{"formula": "Co6Ti4ScLu", "sg": "I4/mmm", "case": "under 2.5 GPa", "xc": "PBEsol", "density of states within about 0.4 eV of the Fermi level [states/eV per atom]": 0.940, "spin polarisation near the Fermi level [%]": -0.95, "largest spin moment on one atom [μB]": 0.193}
{"formula": "FeCoScGe2", "sg": "F222", "xc": "MS2", "remark": "doubtful: a missing or small moment may come from starting with too little spin, or none", "density of states within about 0.4 eV of the Fermi level [states/eV per atom]": 0.591}
{"formula": "CoRh3Si8", "sg": "Pm-3m", "xc": "PBEsol", "density of states within about 0.4 eV of the Fermi level [states/eV per atom]": 0.317, "highest zone-centre vibration of the computed cell [cm⁻¹]": 388.8}
{"formula": "Ti3MgN2", "sg": "P63/mmc", "xc": "SG4", "density of states within about 0.4 eV of the Fermi level [states/eV per atom]": 0.531}
{"formula": "Co2RuLa", "sg": "C2/m", "xc": "HSE06", "density of states within about 0.4 eV of the Fermi level [states/eV per atom]": 0.456, "spin polarisation near the Fermi level [%]": -14.72, "largest spin moment on one atom [μB]": 1.992}
{"formula": "In2Au3AgY6", "sg": "I4mm", "xc": "r2SCAN", "density of states within about 0.4 eV of the Fermi level [states/eV per atom]": 0.609, "highest zone-centre vibration of the computed cell [cm⁻¹]": 174.9, "energy of mixing from Y3Ag2In and Y3Au2In in the P4/mmm structure [meV/atom]": -2.922}
{"formula": "Sr3Ca3Pt3Ag2Au", "sg": "C2", "case": "+1.2% biaxial strain in the (100) plane", "xc": "HSE06", "density of states within about 0.4 eV of the Fermi level [states/eV per atom]": 0.343, "energy relative to the unstrained cell [meV/atom]": 2.188, "mean in-plane stress, positive in tension [GPa]": 1.049}
{"formula": "IrCoNb10", "sg": "C2/m", "xc": "PBEsol", "density of states within about 0.4 eV of the Fermi level [states/eV per atom]": 0.888, "shear modulus (Hill average) [GPa]": 65.98, "Young's modulus (Hill average) [GPa]": 178.7, "highest zone-centre vibration of the computed cell [cm⁻¹]": 256.4, "Poisson's ratio (Hill average)": 0.354, "longitudinal speed of sound in a polycrystal [km/s]": 5.440}
{"formula": "Sn", "sg": "Cmce", "xc": "PBEsol", "density of states within about 0.4 eV of the Fermi level [states/eV per atom]": 0.548, "highest zone-centre vibration of the computed cell [cm⁻¹]": 118.4}
{"formula": "Au2InSb", "sg": "P1", "xc": "mBEEF", "density of states within about 0.4 eV of the Fermi level [states/eV per atom]": 0.379}
{"formula": "W4GeSi7", "sg": "P4mm", "xc": "LDA", "density of states within about 0.4 eV of the Fermi level [states/eV per atom]": 0.143}
{"formula": "Ru5Si", "sg": "P2/m", "xc": "HSEsol", "density of states within about 0.4 eV of the Fermi level [states/eV per atom]": 0.721}
{"formula": "Zn2In2Ca", "sg": "Fmmm", "xc": "HSE06", "density of states within about 0.4 eV of the Fermi level [states/eV per atom]": 0.342, "highest zone-centre vibration of the computed cell [cm⁻¹]": 228.4}
{"formula": "Cu2Ge4SbAs5", "sg": "Cm", "xc": "HSE06", "density of states within about 0.4 eV of the Fermi level [states/eV per atom]": 0.106, "energy of mixing from CuGe2As3 and CuGe2Sb3 in the Imm2 structure [meV/atom]": 22.48}
{"formula": "CuAl2-type Zr2Ni", "xc": "LDA (VWN)", "density of states within about 0.4 eV of the Fermi level [states/eV per atom]": 1.163}
{"formula": "C40 VSi2", "sg": "P6222", "xc": "HSE06", "density of states within about 0.4 eV of the Fermi level [states/eV per atom]": 0.324, "highest zone-centre vibration of the computed cell [cm⁻¹]": 449.1}
{"formula": "AuCu2Ir6Ta3", "sg": "Immm", "xc": "r²SCAN+SOC", "density of states within about 0.4 eV of the Fermi level [states/eV per atom]": 0.552}
{"formula": "W2ZnMo3V6", "sg": "Immm", "xc": "PBEsol", "density of states within about 0.4 eV of the Fermi level [states/eV per atom]": 0.797, "shear modulus (Hill average) [GPa]": 81.58, "Young's modulus (Hill average) [GPa]": 218.9, "Poisson's ratio (Hill average)": 0.342, "longitudinal speed of sound in a polycrystal [km/s]": 5.779, "transverse speed of sound in a polycrystal [km/s]": 2.832}
{"formula": "Pt2HfSr", "sg": "Cmmm", "xc": "rev-vdW-DF2", "density of states within about 0.4 eV of the Fermi level [states/eV per atom]": 0.544}
{"formula": "Zr3SnSTe7", "sg": "P3m1", "case": "-1.2% biaxial strain parallel to (0001)", "xc": "MS2", "density of states within about 0.4 eV of the Fermi level [states/eV per atom]": 0.317}
{"formula": "Al6Ag2Fe3Mn", "sg": "I4mm", "xc": "PBEsol", "density of states within about 0.4 eV of the Fermi level [states/eV per atom]": 0.710, "spin polarisation near the Fermi level [%]": -34.90, "shear modulus (Hill average) [GPa]": 75.25, "Young's modulus (Hill average) [GPa]": 192.5, "highest zone-centre vibration of the computed cell [cm⁻¹]": 393.3, "largest spin moment on one atom [μB]": 2.115}
{"formula": "GaSrB2S3O3", "sg": "P1", "xc": "HSE06", "density of states within about 0.4 eV of the Fermi level [states/eV per atom]": 0.122}
{"formula": "SiGeC2", "sg": "Ama2", "xc": "r2SCAN", "density of states within about 0.4 eV of the Fermi level [states/eV per atom]": 0.270, "highest zone-centre vibration of the computed cell [cm⁻¹]": 1225}
{"formula": "CdI2-type PdTe2", "xc": "WC", "density of states within about 0.4 eV of the Fermi level [states/eV per atom]": 0.481}
{"formula": "Zn2Ru3Si", "sg": "P2/m", "xc": "r2SCAN", "density of states within about 0.4 eV of the Fermi level [states/eV per atom]": 0.899}
{"formula": "ZrHf2Sc9", "sg": "Immm", "xc": "optB86b-vdW", "density of states within about 0.4 eV of the Fermi level [states/eV per atom]": 1.591}
{"formula": "WHfO4", "sg": "I41md", "xc": "vdW-DF-C09", "density of states within about 0.4 eV of the Fermi level [states/eV per atom]": 0.373}
{"formula": "2H-Ag", "xc": "PBEsol", "density of states within about 0.4 eV of the Fermi level [states/eV per atom]": 0.277, "highest zone-centre vibration of the computed cell [cm⁻¹]": 178.1, "Drude plasma energy (mean over directions) [eV]": 9.044, "Drude plasma energy (in the basal plane) [eV]": 9.024, "Drude plasma energy (along c) [eV]": 9.085, "resistivity times mean free path, ρλ (mean over directions) [10⁻¹⁶ Ω m²]": 8.242, "lab value": "Ag (Fm-3m): plasma energy = 9.2 eV (Drude fit with constant interband permittivity), plasma energy = 9 eV, plasma energy = 9 eV (approximate, Drude plasma energy)"}
{"formula": "ScZrSb", "sg": "P4/nmm", "xc": "LDA", "density of states within about 0.4 eV of the Fermi level [states/eV per atom]": 0.926}
{"formula": "Zr2Sc8CdMg", "sg": "I4/mmm", "xc": "vdW-DF2", "density of states within about 0.4 eV of the Fermi level [states/eV per atom]": 1.541, "energy of mixing from MgSc4Zr and CdSc4Zr in the P4/mmm structure [meV/atom]": -5.329}
{"formula": "IrTi3Ta2", "sg": "R-3m", "xc": "HSE06", "density of states within about 0.4 eV of the Fermi level [states/eV per atom]": 0.526}
{"formula": "SnC3Si6", "sg": "Cm", "xc": "r2SCAN", "density of states within about 0.4 eV of the Fermi level [states/eV per atom]": 0.083, "highest zone-centre vibration of the computed cell [cm⁻¹]": 830.7}